DFT results

Task: estimate the HLE16 result for AlIn3O6 (space group R3).
Answer: mean clamped-ion dielectric constant 3.730, directionally averaged long-wavelength refractive index 1.931 and Δn (ne − no) -0.044

Task: estimate the AM05+U result for LiO2RbZn (space group I-4m2).
Answer: mean clamped-ion dielectric constant 3.365, directionally averaged long-wavelength refractive index 1.834 and Δn (ne − no) -0.069